DFT results

hexagonal SrTe (P63/mmc, hexagonal)
functional: SevenNet-l3i5 (machine-learned potential)
volume: 39 Å³ per atom

tetragonal Ca3PClI2 (P4/mmm, tetragonal)
functional: HSE06
volume: 32 Å³ per atom

monoclinic Al3BAs3P (Cm, monoclinic)
functional: PET-MAD-S 1.6 (machine-learned potential)
volume: 20 Å³ per atom

orthorhombic Tl3AgH4 (Imm2, orthorhombic)
functional: PET-MAD-S 1.6 (machine-learned potential)
remark: doubtful: it relaxed to a cell whose proportions differ from the given one's by over 8%
volume: 17 Å³ per atom

hexagonal CaCd2 (P63/mmc, hexagonal)
functional: SevenNet-l3i5 (machine-learned potential)
volume: 26 Å³ per atom

NbTeI3 (P2/c)
functional: r2SCAN+D3(BJ)
volume: 36 Å³ per atom

tetragonal SrRuSn3 (I4mm, tetragonal)
functional: r2SCAN+SOC
volume: 26 Å³ per atom

triclinic Gd3CuO6 (P-1, triclinic)
functional: SevenNet-0+D3(BJ) (machine-learned potential)
volume: 13 Å³ per atom

orthorhombic MgPb2S3 (Immm, orthorhombic)
functional: HSE06
volume: 24 Å³ per atom

TiZr8 (P6/mmm)
functional: PET-OMAD-S (machine-learned potential)
volume: 22 Å³ per atom

tetragonal MoRh2Cu (I4/mmm, tetragonal)
functional: MACE-MPA-0 (machine-learned potential)
volume: 14 Å³ per atom

tetragonal TiNi2Al5 (I4/mmm, tetragonal)
functional: PBEsol
volume: 14 Å³ per atom